Interstitial Cu in rutile TiO2 (space group P42/mnm) was studied in HSE06, where its r_min(Cu–O), charge state q = +3 equals 1.85 angstrom, its r_min(Cu–O), charge state q = +2 equals 1.83 angstrom, its r_min(Cu–O), charge state q = +1 equals 1.94 angstrom and its r_min(Cu–O), charge state q = 0 equals 1.93 angstrom.
Interstitial Cu in monoclinic HfO2 (space group P21/c) was studied in HSE06, where its r_min(Cu–O), charge state q = +3 equals 1.81 angstrom, its r_min(Cu–O), charge state q = +2 equals 1.91 angstrom, its r_min(Cu–O), charge state q = +1 equals 1.90 angstrom and its r_min(Cu–O), charge state q = -1 equals 1.95 angstrom.
Cu_i in MgAl2O4 spinel was studied in r2SCAN (remark: this charge state isn't settled), where its r_min(Cu–O), charge state q = +3 equals 1.89 angstrom, its r_min(Cu–O), charge state q = +1 equals 1.84 angstrom, its r_min(Cu–O), charge state q = 0 equals 1.85 angstrom and its r_min(Cu–O), charge state q = -1 equals 1.94 angstrom.
Cu_i in tungsten oxide WO3 (space group P2_1/c, #14) was studied in DD-RSH-CAM, where its r_min(Cu–O), charge state q = +3 equals 1.76 angstrom, its r_min(Cu–O), charge state q = +2 equals 1.96 angstrom and its r_min(Cu–O), charge state q = +1 equals 2.23 angstrom.
Within DD-RSH-CAM, Cu_Ge in rutile GeO2 (remark: this charge state isn't settled) is found to have a r_min(Cu–O), charge state q = -2 of 1.98 angstrom and a copper displacement from the lattice site in the -2 charge state of 0.00 angstrom.
Within DD-RSH-CAM, Cu on Zr's site in monoclinic ZrO2 (space group P21/c) is found to have a r_min(Cu–O), charge state q = +3 of 1.76 angstrom, a copper displacement from the lattice site in the +3 charge state of 0.92 angstrom, a r_min(Cu–O), charge state q = +1 of 1.91 angstrom, a copper displacement from the lattice site in the +1 charge state of 0.60 angstrom, a r_min(Cu–O), charge state q = 0 of 1.88 angstrom and a copper displacement from the lattice site in the 0 charge state of 0.57 angstrom.
Within HSE06, Cu_i in sinoite (Si2ON2) (remark: this charge state isn't settled) is found to have a r_min(Cu–O), charge state q = -2 of 2.15 angstrom and a r_min(Cu–Si), charge state q = -3 of 2.32 angstrom.
Cu_Al in α-Al2O3 was studied in DD-RSH-CAM, where its r_min(Cu–O), charge state q = +2 equals 1.89 angstrom, its copper displacement from the lattice site in the +2 charge state equals 0.15 angstrom, its r_min(Cu–O), charge state q = +1 equals 1.91 angstrom, its copper displacement from the lattice site in the +1 charge state equals 0.12 angstrom, its r_min(Cu–O), charge state q = 0 equals 1.91 angstrom and its copper displacement from the lattice site in the 0 charge state equals 0.03 angstrom.
Within HSE06, Cu_Te in α-TeO2 (remark: this charge state isn't settled) is found to have a r_min(Cu–O), charge state q = +2 of 1.89 angstrom, a copper displacement from the lattice site in the +2 charge state of 0.69 angstrom, a r_min(Cu–O), charge state q = -2 of 1.90 angstrom, a copper displacement from the lattice site in the -2 charge state of 0.49 angstrom, a r_min(Cu–O), charge state q = -3 of 1.91 angstrom and a copper displacement from the lattice site in the -3 charge state of 0.75 angstrom.
Cu_Y in cubic Y2O3 (space group Ia-3, #206) (8a site, CN = 6 (O), d_avg = 2.28 Å) was studied in DD-RSH-CAM, where its r_min(Cu–O), charge state q = +2 equals 1.99 angstrom, its copper displacement from the lattice site in the +2 charge state equals 0.19 angstrom, its r_min(Cu–O), charge state q = -1 equals 2.13 angstrom, its copper displacement from the lattice site in the -1 charge state equals 0.00 angstrom, its r_min(Cu–O), charge state q = -2 equals 1.91 angstrom and its copper displacement from the lattice site in the -2 charge state equals 1.06 angstrom.
Within r2SCAN, Cu_Ti in rhombohedral BaTiO3 is found to have a r_min(Cu–O), charge state q = -1 of 2.03 angstrom, a copper displacement from the lattice site in the -1 charge state of 0.11 angstrom, a r_min(Cu–O), charge state q = -2 of 2.04 angstrom, a copper displacement from the lattice site in the -2 charge state of 0.10 angstrom, a r_min(Cu–O), charge state q = -3 of 2.09 angstrom and a copper displacement from the lattice site in the -3 charge state of 0.04 angstrom.
Cu_In in bixbyite In2O3 (8a site, CN = 6 (O), d_avg = 2.18 Å) was studied in r2SCAN (remark: this charge state isn't settled), where its r_min(Cu–O), charge state q = +2 equals 1.96 angstrom, its copper displacement from the lattice site in the +2 charge state equals 0.00 angstrom, its r_min(Cu–O), charge state q = +1 equals 1.94 angstrom, its copper displacement from the lattice site in the +1 charge state equals 0.00 angstrom, its r_min(Cu–O), charge state q = 0 equals 2.05 angstrom and its copper displacement from the lattice site in the 0 charge state equals 0.00 angstrom.
Cu_Sn in cassiterite (SnO2) was studied in DD-RSH-CAM, where its r_min(Cu–O), charge state q = +1 equals 1.99 angstrom, its copper displacement from the lattice site in the +1 charge state equals 0.00 angstrom, its r_min(Cu–O), charge state q = 0 equals 1.93 angstrom, its copper displacement from the lattice site in the 0 charge state equals 0.10 angstrom, its r_min(Cu–O), charge state q = -1 equals 2.01 angstrom and its copper displacement from the lattice site in the -1 charge state equals 0.00 angstrom.
Cu_i in cubic Sc2O3 (space group Ia-3, #206) was studied in r2SCAN, where its r_min(Cu–O), charge state q = +3 equals 2.02 angstrom.
Cu_Si in low quartz (SiO2) was studied in DD-RSH-CAM, where its r_min(Cu–O), charge state q = -2 equals 1.87 angstrom and its copper displacement from the lattice site in the -2 charge state equals 0.27 angstrom.
Within HSE06, Cu_i in hexagonal La2O3 (space group P-3m1, #164) is found to have a r_min(Cu–O), charge state q = +3 of 1.82 angstrom, a r_min(Cu–O), charge state q = +2 of 1.92 angstrom, a r_min(Cu–O), charge state q = +1 of 2.09 angstrom and a r_min(Cu–O), charge state q = -1 of 2.53 angstrom.
Within HSE06, Cu_Zr in lead zirconium titanium oxide Pb2ZrTiO6 (space group R3m, #160) (remark: this charge state isn't settled) is found to have a r_min(Cu–O), charge state q = +3 of 1.92 angstrom, a copper displacement from the lattice site in the +3 charge state of 0.50 angstrom, a r_min(Cu–O), charge state q = -2 of 1.95 angstrom, a copper displacement from the lattice site in the -2 charge state of 0.21 angstrom, a r_min(Cu–O), charge state q = -3 of 1.82 angstrom and a copper displacement from the lattice site in the -3 charge state of 1.09 angstrom.
Within DD-RSH-CAM, Cu on Ga's site in alpha-Ga2O3 (space group R-3c) is found to have a r_min(Cu–O), charge state q = -1 of 1.97 angstrom and a copper displacement from the lattice site in the -1 charge state of 0.04 angstrom.
Cu_Hf in ordered Hf0.5Zr0.5O2 (space group P2_1, #4) (alloy with ordered site occupancies) was studied in HSE06, where its r_min(Cu–O), charge state q = -2 equals 1.98 angstrom, its copper displacement from the lattice site in the -2 charge state equals 0.27 angstrom, its r_min(Cu–O), charge state q = -3 equals 1.91 angstrom and its copper displacement from the lattice site in the -3 charge state equals 0.92 angstrom.